Computed values

Within transition-state theory on ωB97M-V//r²SCAN+rVV10, the reaction SiH4(g) + Cl* → SiH3* + HCl(g) (exchange with a surface group; the two bonds swap partners) at a surface Si atom on Cl-terminated Si(110) (1.25 nm² cell) (remark: not checked against measurements; includes the strain of a crowded layer) is found to have a log10 r (r in s⁻¹ per free site), from the gas phase at 1 Torr and 400 °C of -24.6, a log10 r (r in s⁻¹ per free site), from the gas phase at 1 Torr and 600 °C of -18.3, a log10 r (r in s⁻¹ per free site), from the gas phase at 1 Torr and 800 °C of -14.3 and a log10 r (r in s⁻¹ per free site), from the gas phase at 1 Torr and 1000 °C of -11.6.
The etch step (*O)SiF3 + COF2(g) → *OCOF + SiF4(g) (COF2 breaking the last Si-O back bond; once the site has reacted with 1 HF) on α-quartz SiO₂(0001) with a surface F density of 9.7 nm⁻² (1.44 nm² cell) was studied in transition-state theory on rev-vdW-DF2//r²SCAN+rVV10 (remark: r2SCAN+rVV10 missed its lab check on barriers), where its log₁₀ of the barrier-crossing rate (s⁻¹ per free site) from the gas phase at 25 °C and 1 Torr equals -42.1, its log₁₀ of the barrier-crossing rate (s⁻¹ per free site) from the gas phase at 250 °C and 1 Torr equals -24.4, its log₁₀ of the barrier-crossing rate (s⁻¹ per free site) from the gas phase at 600 °C and 1 Torr equals -14.9, its log10 of the rate constant in s⁻¹ for reaction from the adsorbed state at 25 °C equals -34.2 and its log10 of the rate constant in s⁻¹ for reaction from the adsorbed state at 250 °C equals -15.5.